Q: What does RPBE//r2SCAN+rVV10 give for the etch step (*N)2(*NH)Si(OH) + H2O(g) → (*N)(*NH)Si(OH)2 + *NH (H2O breaking the Si-N back bond (to *N)) on a-Si3N4 (NH2 areal density = 4.3 nm⁻², NH areal density = 4.3 nm⁻²) (at the Si that starts bonded to O at 1.64, N at 1.71, N at 1.79 and N at 1.86 Å, whose 1.86 Å bond breaks, 1.16 nm² cell) (remark: not checked against measurements; its edge-sharing tetrahedra may be unusually reactive; one patch of a glass that a learned potential made; one site of one small amorphous model; the surface is metastable, as it has a lower form)?
A: The reaction energy (from the separated reactants to the product) is -1.32 eV.

Task: estimate the rev-vdW-DF2 on r2SCAN+rVV10 geometries result for one Ar atom in amorphous MgSiO3 (at one cell's lowest site, centred 2.47 Å from the nearest atom of the undisturbed glass, closest contact Ar to O 2.74 Å) (remark: not checked against measurements; a learned potential made the glass; bonds of the glass change).
Answer: solution energy (from the free gas, negative if bound) 0.71 eV

Task: estimate the HSE06 hybrid DFT result for an O vacancy near the interface of HfO2/SiO2 on Si(001) (model 2) (2.8 Å into the amorphous SiO2 from interface 3, the second interface of SiO2 with HfO2, at a site bonded to 2 Si) (remark: one site in one model; one charge is only metastable; not converged with the cell's size; this method missed its lab check; includes rebonding).
Answer: mass-weighted displacement ΔQ between the charge states (+2/0) 23.0 amu^½ Å

Q: What does harmonic transition-state theory on rev-vdW-DF2 give for the reaction Pt(CH2CHCH2)2* → Pt(CH2CHCH2)* + CH2CHCH2* on Si-terminated PtSi(011) (axes b < a < c) precovered with 2.5 H per nm² (1.58 nm² cell) (remark: this method missed its lab check on clean surfaces' barriers; the saddle is mainly another motion than the bond's breaking; may be too fast, as any rise to the separated fragments isn't counted)?
A: The log10 of the forward rate constant in s⁻¹ (200 °C) is 9.3, the log10 of the forward rate constant in s⁻¹ (300 °C) is 10.1, the log10 of the forward rate constant in s⁻¹ (400 °C) is 10.7 and the log10 of the reaction probability per collision from the gas (300 °C, if the layer doesn't block it) is 0.0.

Q: What does rev-vdW-DF2 give for the transition state for diffusion of N into the ferromagnetic Ni(111) surface (the most weakly bound atom of an adsorbed layer of 4.2 N atoms/nm² (2 per cell), with the others left on the surface, between its most stable site on the surface and that up to 2.15 Å deep) (remark: the saddle leads to a state with another adatom moved)?
A: The vibrational frequency of N in the fixed host (lower of two modes across the path) is 422 cm⁻¹ and the vibrational frequency of N in the fixed host (higher of two modes across the path) is 687 cm⁻¹.

Task: estimate the HSE06 hybrid DFT result for interstitial H near the interface of non-crystalline Al2O3 on β-Ga2O3(-201) (4.3 Å into the β-Ga2O3 from interface 1, bonded to 1 O at charge +1, bonded to 2 Ga at charge -1) (remark: one site in one model).
Answer: net spin moment (charge state +1) 0.00 μB, length of the H atom's shortest bond, to O (charge state +1) 0.967 Å and intrinsic atomic orbital (IAO) charge of the H atom (charge state +1) 0.38 e

Q: What does DD-r2SCAN give for the vacancy-N pair (V_Ga–N_O) in monoclinic Ga2O3 (on the Ga site with 4 O neighbours at a mean 1.84 Å and the O site with 3 Ga neighbours at a mean 1.87 Å, net spin 1 μB at charge +1 and 2 μB at charge 0, in a metastable form at charge +1) (remark: it has rearranged away from the named sites; the same atoms are lower as another defect; one charge is never the lowest (negative U))?
A: The transition level above valence band (+1/0) is 3.25 eV and the transition level below conduction band (+1/0) is 2.29 eV.

Q: What does HSE06 on r2SCAN geometries give for an O atom (bonded to 3 In; 3.30 Å from the defect) at an O vacancy (charge +2; the missing O was bonded to 4 In; nearest metals In at 2.2 Å, In at 2.5 Å, In at 2.6 Å, In at 2.7 Å and In at 3.1 Å) in amorphous In-Ga-Zn-O (In:Ga:Zn = 3:1:1) (remark: such values missed their lab check; a learned potential made the glass)?
A: The quadrupole coupling C_Q of ¹⁷O is 5.52 MHz.

Task: estimate the PBEsol at r2SCAN's lattice result for the H-Ti pair (H_i–Ti_Hf) in ordered Hf0.5Zr0.5O2 (Pc, #7) (polar orthorhombic phase, Hf and Zr in alternate (001) planes, charge -3, C1 symmetry, local vibrational mode: the 2nd highest of 3).
Answer: harmonic wavenumber 1327 cm-1

Task: estimate the r2SCAN+rVV10 result for one N2 molecule on free-standing monolayer 1H-MoS2 with two S vacancies, one in each face and as close as they can be (remark: r2SCAN+rVV10 missed its lab check on the few such cases measured; one such state, which may not be the lowest).
Answer: energy relative to the free gas (chemisorbed) -2.41 eV

Q: What does r2SCAN meta-GGA give for Cl occupying the oxygen site in underdense a-InGaZnO4 (ρ = 4.75 g cm⁻³) (at an O site originally bonded to Zn at 2.06 Å, In at 2.07 Å, In at 2.09 Å) (remark: a learned potential made the glass; not checked against measurements; one site in one model; one of its charges may have a lower form; the ion has left its site, so it's more like an interstitial near a neutral vacancy; includes a lasting rearrangement of the glass)?
A: The transition level below conduction band (+1/-1) is -0.33 eV.

Task: estimate the HSE06 ΔSCF on r2SCAN+rVV10 geometries result for an F atom (bonded to 2 Hf of the surface) of reacted BF3 (split into BF2 (on Hf and O) and F (on Hf)) on pristine (001) facet of m-HfO2 (coverage 0.95 per nm²) (remark: not checked against measurements; the surface is metastable, as it has a lower form; other products may be lower).
Answer: core-level F 1s binding-energy shift (relative to F bonded to B in gaseous BF3) -4.37 eV

Task: estimate the LAK on r2SCAN geometries result for an In atom (bonded to 5 O; 3.66 Å from the defect) at interstitial H (charge +1; as a hydroxyl; nearest metals Zn at 2.4 Å, Zn at 2.4 Å, Zn at 2.5 Å, Zn at 2.5 Å and In at 3.0 Å) in amorphous indium zinc oxide with an atomic In:Zn ratio of 1:3 (remark: such values missed their lab check, which had only other elements; a learned potential made the glass; includes a lasting rearrangement of the glass; the sign means little, as η is near 1).
Answer: quadrupole coupling C_Q of ¹¹⁵In -55 MHz

Task: estimate the ωB97X-D3(BJ) result for the transition state of the gas-phase ligand exchange Ir(Me-amd)(CO)2 + Al(CH3)3 → Ir(CH3)(CO)2 + Al(Me-amd)(CH3)2 (singlet path, step 1 of 2; Me-amd: N,N'-dimethylacetamidinate).
Answer: Al-N distance (bond that the reaction forms) 1.99 Å and Al-N Mayer bond order (bond that the reaction forms) 0.50

Task: estimate the HSE06-D3(BJ)//r2SCAN+rVV10 result for the reaction O-Zr(NEtMe)3* + OH → O-Zr(NEtMe)2(OH)* + NEtMe (ligand's substitution by a radical; following O-H* + Zr(NEtMe)4 → O-Zr(NEtMe)3* + HNEtMe; the grafted Zr is bonded to one O and one OH of the surface) on alpha-cristobalite SiO2 (101) surface, single silanol coverage 4.9 /nm² (1.63 nm² cell) (remark: not checked against measurements).
Answer: reaction energy (from the separated reactants to the separated products) -1.66 eV

Task: estimate the r2SCAN meta-GGA result for interstitial O in amorphous In-Ga-Zn oxide (In:Ga:Zn = 2:1:2) (at a site where it rests at charge 0 as a peroxide ion, with O bonded to Zn at 2.10 Å, In at 2.20 Å, In at 2.23 Å, and O bonded to In at 2.30 Å, In at 2.41 Å, In at 2.44 Å, Fermi level at the conduction band minimum, against ½O2) (remark: a learned potential made the glass; not checked against measurements, and a related check on crystals missed; one site in one model).
Answer: formation energy (charge 0) 0.64 eV and formation energy (charge -2) -0.81 eV

Task: estimate the r2SCAN ΔSCF on r2SCAN+rVV10 geometries result for a surface O atom (bonded to 5 La; 3.3 Å below the adsorbate-free surface's top heavy atom) beside reacted XeF2 (split into Xe (with no bond to the surface) and 2 × F (on La)) on hydroxylated (0001) surface of hexagonal La2O3 with 10.0 OH groups per nm² (coverage 0.83 per nm²) (remark: its lab check passed, but had no case like this; one of several forms of this termination; the surface is metastable, as it has a lower form; other products may be lower; a little less sure, as it converged slowly).
Answer: core-level O 1s binding energy (from the vacuum level of the adsorbate-free surface, calibrated to one measured line) 531.83 eV

Q: What does optB86b-vdW on r2SCAN geometries give for Li diffusing by the vacancy mechanism in VN (P-6m2, #187) (on V's site, paired with a vacancy of V, rich limits set by the pure elements or spontaneous vacancies, ignoring other compounds) (remark: the same calculation in r2SCAN missed its lab check; a structure wasn't relaxed in its final electronic state; diffusion in real samples may be far faster)?
A: The activation energy of diffusion with equilibrium vacancies (V-rich) is 6.38 eV and the activation energy of diffusion with equilibrium vacancies (N-rich) is 3.65 eV.

Q: What does r2SCAN meta-GGA give for an O vacancy with added 2 H near the interface of amorphous ZrO2 on amorphous Al2O3 (0.1 Å into the amorphous Al2O3 from interface 1) (remark: one site in one model; the defect moves or rebonds away from this site; a lower structure may be missing; the passivant doesn't stay bonded at the defect; its depth differs with its charge; not checked against measurements)?
A: The passivation reaction energy (negative if exothermic) exchanging atoms with H2 molecules (Fermi level at mid-gap of amorphous ZrO2) is 0.10 eV.

Task: estimate the HSE06 hybrid DFT result for the Mg-Mg pair (Mg_Al–Mg_Al) in theta-Al2O3 (C2/m, #12) (charge +1, spin 3/2, on the Al site with 4 O at a mean 1.77 Å and the Al site with 6 O at a mean 1.93 Å, about C1 symmetry, nucleus: Mg with 4 O at 1.85 to 1.93 Å, part of the defect, 1.91 Å from the atom with the most spin) (remark: the isotropic part lacks core polarization).
Answer: principal ²⁵Mg hyperfine value (smallest in size) 2.97 MHz, principal ²⁵Mg hyperfine value (middle in size) 3.14 MHz and principal ²⁵Mg hyperfine value (largest in size) 3.22 MHz

Task: estimate the transition-state theory with Eckart tunneling on r2SCAN-D4//ωB97X-D3(BJ) result for the gas-phase abstraction Ru(CH2CHCH2)2(cod) + CH3 → Ru(cyclo[CH2CH2CHCHCH2CHCHCH])(CH2CHCH2)2 + CH4 (cod: 1,5-cyclooctadiene) (remark: not checked against measurements).
Answer: log10 of the rate constant in cm³ molecule⁻¹ s⁻¹ (100 °C, high-pressure limit) -15.0, log10 of the rate constant in cm³ molecule⁻¹ s⁻¹ (200 °C, high-pressure limit) -14.6, log10 of the rate constant in cm³ molecule⁻¹ s⁻¹ (300 °C, high-pressure limit) -14.3 and log10 of the rate constant in cm³ molecule⁻¹ s⁻¹ (400 °C, high-pressure limit) -14.1

Q: What does r2SCAN meta-GGA give for an O atom (bonded to 2 In, 1 Ga and 1 Zn; 2.57 Å from the defect) at an O vacancy with one H 3.8 Å away (charge -1; as H on metal; the missing O was bonded to 1 Ga and 2 Zn; the metals nearest to the vacant site are In at 1.6 Å, In at 1.8 Å, Zn at 1.9 Å, Zn at 3.5 Å and In at 3.6 Å) in amorphous In-Ga-Zn-O (In:Ga:Zn = 5:1:3) (remark: not checked against measurements; a learned potential made the glass; it may ionize in a larger cell; metals trap two of the electrons, and in HSE06 such forms are almost never as stable as charge +1; without the cell's charged background, about 0.2 eV higher per unit of positive charge; with the core hole its sign may differ)?
A: The initial-state O 1s binding-energy shift (relative to its element's mean in the defect-free film) is 0.44 eV and the initial-state O 1s binding-energy shift (relative to the same atom without the defect) is 0.07 eV.

Task: estimate the optB88-vdW//rev-vdW-DF2 result for the reaction Rh(MeCp)(chd)* → Rh(chd)* + (MeCp)* on Rh(111) precovered with 1.3 (MeCp) per nm² (1.57 nm² cell, chd: 1,3-cyclohexadiene) (remark: the same calculation in rev-vdW-DF2 missed its lab check on clean surfaces' barriers; the saddle is mainly another motion than the bond's breaking).
Answer: activation barrier from the adsorbed reactant 0.64 eV

Task: estimate the HSE06 hybrid DFT result for a C atom occupying an O lattice site (C_O) in rutile SnO2 (P4_2/mnm, #136) (charge +3, spin 1/2, about C1 symmetry, nucleus: O with 1 C at 1.37 Å and 2 Sn at 2.12 to 2.17 Å, 1.37 Å from the atom with the most spin) (remark: this charge is never the stable one; a lower, rearranged state exists).
Answer: net p spin on the atom (in its PAW sphere) 0.125 electrons